Calculated properties

Crystal & Functional & Remark & Result \\
\hline
amorphous Al0.7Si0.3O1N0.43 on GaN & r2SCAN with hybrid band edges & a learned potential made the glass; this method failed a lab check: barrier for electrons & CBO (Al$_{0.7}$Si$_{0.3}$O$_{1}$N$_{0.43}$ relative to GaN) 2.78 eV \\
cubic GaAs(110) covered by cubic TiIr$_{3}$(110) & r2SCAN+rVV10 with HSE06 band edges & this method failed a lab check: a barrier's change between two metals on one substrate & n-type barrier height 0.707 eV; p-type barrier height 0.599 eV \\